Computed values

gas-phase reaction NiF2 + NH3 → NiF(NH2) + HF
functional: CCSD(T)//PBE0-D3(BJ)
remark: not checked against measurements; the program warned about an electronic state; a large T1 diagnostic
reaction enthalpy at 298 K: 13.6 kJ/mol

indium gallium oxide (amorphous, 1 In per 1 Ga), O atom (bonded to 1 In and 2 Ga; to 2 In and 1 Ga without the defect; 3.04 Å from the defect) at an O vacancy (charge +2; the missing O was bonded to 1 In and 2 Ga; nearest metals Ga at 1.9 Å, In at 2.5 Å, Ga at 2.7 Å, In at 3.4 Å and Ga at 3.5 Å)
functional: DFT-r2SCAN
remark: not checked against measurements; a learned potential made the glass; includes a lasting rearrangement of the glass; without the cell's charged background, about 0.2 eV higher per unit of positive charge; with the core hole its sign may differ
initial-state O 1s binding-energy shift (relative to its element's mean in the defect-free film): 0.21 eV
initial-state O 1s binding-energy shift (relative to the same atom without the defect): 0.36 eV

bare W(110), ordered monolayer of the alcohol C4H10O (R-OH → RO* + ½ H2, R = butyl), 4.04 molecules per nm², 2 per cell
functional: r2SCAN+rVV10 on rev-vdW-DF2 geometries
remark: this kind of calculation missed its lab check; such changes were mostly too negative
change in work function on coating: -2.31 eV

first saddle point on the reaction path for Si–O bond breaking by water with NH₃ assistance in the water-solvated SiO₂ model cluster Si(OSiH₃)₂F-OSiH₃, 3 further explicit waters, etchant at 1 mol/L, associative path; at this point: Si-O forms and H transfer
functional: ωB97M-V/SMD//B3LYP-D4
Si-O Wiberg bond order (bond to the leaving group): 0.70
intrinsic atomic orbital charge on the central Si: 1.95 e
intrinsic atomic orbital charge on the leaving O: -1.00 e
Si-O Wiberg bond order (forming bond): 0.18

amorphous TiO₂ surface with an OH density of 4.1 nm⁻², ethanol adsorbed, 1.46 nm² cell
functional: transition-state theory on HSE06-D3(BJ)//r2SCAN+rVV10
remark: not checked against measurements; one patch of a glass that a learned potential made
Arrhenius activation energy of molecular desorption (250 °C): 1.07 eV
log10 of the rate constant of molecular desorption in s⁻¹ (150 °C): 4.9
log10 of the rate constant of molecular desorption in s⁻¹ (250 °C): 7.4
log10 of the rate constant of molecular desorption in s⁻¹ (350 °C): 9.0
log10 of the rate constant of molecular desorption in s⁻¹ (450 °C): 10.2

Ti-site-substituted SrTiO₃ in the perovskite structure (1 Hf per 4 f.u.), (110) film clamped to the lattice of SrRuO3, space group P1, pseudocubic axes a ≤ b
functional: DFT (LDA)
remark: not checked against measurements; for one orientation of the dopants; omits the quantum motion that keeps real SrTiO3 non-polar; includes local shifts around the defects
mean polar displacement of Ti along a: 0.034 Å
mean polar displacement of Ti along b: 0.029 Å
mean polar displacement of Ti along c: 0.033 Å

La interstitial in a-Al₂O₃, Fermi level at mid-gap
functional: r2SCAN+rVV10 on r2SCAN geometries
remark: not checked against measurements; a learned potential made the glass
most stable charge state: 3 e

OH-terminated amorphous Al₂O₃ (7.2 OH nm⁻²), surface O atom (bonded to H and Al, and to Ga of the adsorbate; 0.6 Å below the adsorbate-free surface's top heavy atom) beside intact adsorbed GaEt3, coverage 0.90 per nm²
functional: HSE06 ΔSCF on r2SCAN+rVV10 geometries
remark: its lab check passed, but had no case like this; one small patch, and a learned potential made the glass; the surface is metastable, as it has a lower form
core-level O 1s binding energy (from the vacuum level of the adsorbate-free surface, calibrated to one measured line): 536.95 eV
core-level O 1s binding-energy shift (relative to the substrate's own line): 0.96 eV

vapor-phase conversion of ZnCl₂ and BH₃ into ZnHCl and BH₂Cl by exchange of ligands
functional: ωB97X-D3(BJ)
Zn-Cl distance (reacting bond in the first reactant): 2.08 Å
Zn-Cl Mayer bond order (reacting bond in the first reactant): 1.10
Hirshfeld charge on the Zn in the first reactant: 0.56 e
B-H distance (reacting bond in the second reactant): 1.20 Å
B-H Mayer bond order (reacting bond in the second reactant): 0.98
Hirshfeld charge on the B in the second reactant: 0.18 e

reaction Pt(MeCp)(CH3)3* → Pt(CH3)3* + (MeCp)* on Si-terminated PtSi(011) (axes b < a < c)
functional: RPBE//rev-vdW-DF2
remark: further bonds break past the saddle
activation barrier from the adsorbed reactant: 0.99 eV
energy of the transition state relative to the gas-phase reactant: 1.05 eV

product complex of the gas-phase reaction HfCp2Cl2 + Si(NH2)3 → HfCp2Cl + SiCl(NH2)3, doublet; second reactant: a molecular model of a K centre, which is a threefold Si with an unpaired electron; surface modeled: silicon nitride
functional: PW6B95-D3(BJ)//ωB97X-D3(BJ)
remark: not checked against measurements; strong spin-orbit coupling is left out
enthalpy at 298 K relative to the separated reactants: -98.7 kJ/mol

gaseous FeH(CO)3, name: tricarbonylhydridoiron
functional: binary-encounter-Bethe (BEB) theory on Hartree-Fock orbitals with an ωB97M-V threshold
remark: not checked against measurements; Hartree-Fock's electronic state may differ from DFT's
total electron-impact ionization cross section at 8 eV: 0.00646 Å²
total electron-impact ionization cross section at 10 eV: 0.193 Å²
total electron-impact ionization cross section at 12 eV: 0.401 Å²
total electron-impact ionization cross section at 15 eV: 0.917 Å²
total electron-impact ionization cross section at 20 eV: 2.29 Å²
total electron-impact ionization cross section at 30 eV: 5.58 Å²

the sublimation Al2(C7H17N2)2H4(s) → Al2(C7H17N2)2H4(g) (C7H17N2 has SMILES CN(C)CC(C)(C)C[NH-]), molecular crystal, space group P21/c, 2 formula units per primitive cell, hypothetical packing copied from the Ga analogue
functional: r2SCAN-D4//rev-vdW-DF2
remark: the same calculation in rev-vdW-DF2 missed its lab check on differences between like compounds
static sublimation energy (no vibrations): 80.2 kJ/mol
sublimation enthalpy at 298 K (estimated as the static energy minus 2RT): 75.2 kJ/mol
D4 dispersion part of the static sublimation energy: 77.4 kJ/mol

gaseous SnMe2(SiH3), name: dimethyl(silyl)tin
functional: ωB97X-D3(BJ)
zero-point energy: 2.632 eV

BN in F-43m, Co on B's site, charge -1, 3 unpaired electrons, no free-carrier scattering, 1e20 defects/cm³
functional: HSE06 (partly with r2SCAN force constants) + T-matrix and Boltzmann transport
remark: the same calculation in r2SCAN missed its lab check on dopants that give free carriers; the defect's scattering is probably a little low; leaves out scattering by the defect's spin or reorientation
lattice thermal conductivity at 200 K: 581 W/(m K)
lattice thermal conductivity at 400 K: 323 W/(m K)
lattice thermal conductivity at 600 K: 274 W/(m K)

gas-phase W(NH₃)⁺ production via e⁻ + W(CO)(NH₃) → W(NH₃)⁺ + CO + 2e⁻
functional: r2SCAN-D4//ωB97X-D3(BJ)
remark: not checked against measurements
thermochemical threshold energy at 0 K: 7.57 eV